First-principles data

1. Sr2BiNbO6 in I4/m, at 5 GPa: DFT-PBEsol volume change -3.506 %
2. ZrPbS in P4/nmm, No. 129, under 0.5 GPa: DFT-PBEsol volume change -0.535 %
3. TiTaNb2N4 in P4/mmm, at 6 GPa: DFT-PBEsol volume change -1.732 %
4. HfZrBr$_3$Cl$_3$ in P31m, No. 157, under 1.5 GPa: PBE+D3(BJ) volume change -8.101 %
5. Al$_2$Ga$_2$NP$_3$ in R3m, No. 160, under 3 GPa: DFT-PBEsol volume change -2.962 %
6. PbTiO$_2$S in P4/mmm, No. 123, under 7.5 GPa: DFT-PBEsol volume change -5.285 %
7. Ni4GeSn in P-6m2, at 2.5 GPa: DFT (r2SCAN) volume change -1.355 %
8. ordered MgS$_{0.5}$Se$_{0.5}$ in P3m1, No. 156, under 2 GPa: DFT-PBE volume change -3.648 %
9. Ti$_3$Co$_3$GeSi$_2$ in P$\bar{6}$2m, No. 189, under 3 GPa: DFT-PBEsol volume change -1.474 %
10. Sn$_2$Si$_4$C$_3$Ge$_3$ in P3m1, No. 156, under 4 GPa: rev-vdW-DF2 volume change -4.742 %
11. Cd3SeTe2 in I-4m2, at 4.5 GPa: DFT-PBEsol volume change -7.923 %
12. Fe$_2$CoNi in P4/mmm, No. 123, under 2.5 GPa: DFT-PBEsol volume change -1.139 %